Computed values

At the r2SCAN on r2SCAN+rVV10 geometries level, an unsupported 6-cation-layer (111) slab cleaved from ferroelectric o-HfO$_2$ (Pca21) (polar axis c, with 1 × (OH⁻ added on the positive face and H⁺ added on the negative face), doped with 1 Al for Hf and 1 interstitial H per 45 Å² cell, dopants in the middle layers) (remark: not checked against measurements) shows a solution energy (corundum and H$_2$O consumed, monoclinic HfO$_2$ formed) of 1.035 eV per Al.